Calculations on hcp Ir with PBEsol yield a density of states within about 0.2 eV of the Fermi energy of 1.147 states/eV per atom.
With RPBE, we obtain for MgAl in R-3m (on the lattice of InAl) a density of states within about 0.2 eV of the Fermi energy of 0.441 states/eV per atom and a Fermi velocity averaged over the Fermi surface of 11.56 10⁵ m/s.
Calculations on CoRh in P3m1 with LDA (remark: not the ground state) yield a density of states within about 0.2 eV of the Fermi energy of 1.352 states/eV per atom, a Fermi velocity averaged over the Fermi surface of 2.881 10⁵ m/s, a spin polarization around the Fermi energy of -9.43 % and a largest local magnetic moment (spin contribution) of 1.660 μB.
With PBEsol, we obtain for Li2NbOsO6 in R3 (-1.2% biaxial strain in the (0001) plane) a density of states within about 0.2 eV of the Fermi energy of 0.593 states/eV per atom.
Calculations on TiZrSi₂ in P2₁/m (+3% (100) biaxial strain) with r2SCAN+rVV10 yield a density of states within about 0.2 eV of the Fermi energy of 0.266 states/eV per atom.
With r2SCAN, we obtain for ZrCu in Cm (-0.5% (001) biaxial strain) a density of states within about 0.2 eV of the Fermi energy of 0.885 states/eV per atom, an elastic strain energy of 0.475 meV atom⁻¹ and an average in-plane stress (tensile positive) of -0.771 GPa.
With PBEsol, we obtain for TiNb3N2 in Imm2 a density of states within about 0.2 eV of the Fermi energy of 0.762 states/eV per atom.
With r2SCAN, we obtain for NiRu₂Mo in P6̄m2 a density of states within about 0.2 eV of the Fermi energy of 1.295 states/eV per atom and a Fermi velocity averaged over the Fermi surface of 3.084 10⁵ m/s.
With PBE, we obtain for Ni₂LaP₂ in I4/mmm a density of states within about 0.2 eV of the Fermi energy of 0.365 states/eV per atom.
Calculations on SnAgLi₂ in Fm3̄m with PBE yield a density of states within about 0.2 eV of the Fermi energy of 0.268 states/eV per atom and a Fermi velocity averaged over the Fermi surface of 11.16 10⁵ m/s.
Calculations on L12 PtPd3 in Pm-3m with PBE yield a density of states within about 0.2 eV of the Fermi energy of 1.993 states/eV per atom, a Fermi velocity averaged over the Fermi surface of 2.636 10⁵ m/s, a G_VRH of 51.68 GPa, a Young's modulus (Voigt–Reuss–Hill average) of 142.1 GPa, a c11 of 231.8 GPa and a c12 of 168.3 GPa.
With WC, we obtain for Ta₂WV₂C₅ in R3̄m a density of states within about 0.2 eV of the Fermi energy of 0.502 states/eV per atom.
Calculations on VTi₃Si₄ in Pmmm (+1.5% (010) biaxial strain) with optB86b-vdW (remark: doubtful: the average over energy may be far from the value at the Fermi level itself, and can even change the other way) yield a density of states within about 0.2 eV of the Fermi energy of 0.691 states/eV per atom.
With PW91, we obtain for a sheet of TaWSe4 (+2% uniaxial strain in its plane, at right angles to a shortest lattice vector, other dimensions held) a density of states within about 0.2 eV of the Fermi energy of 0.504 states/eV per atom.
Calculations on WTiS₃Se in P3m1 (+1.5% equibiaxial strain in (0001), other strain components zero) with LDA (remark: doubtful) yield a density of states within about 0.2 eV of the Fermi energy of 0.291 states/eV per atom.
Calculations on a two-dimensional structure of TiZrSe₄ with PBE+SOC (remark: doubtful) yield a density of states within about 0.2 eV of the Fermi energy of 0.166 states/eV per atom.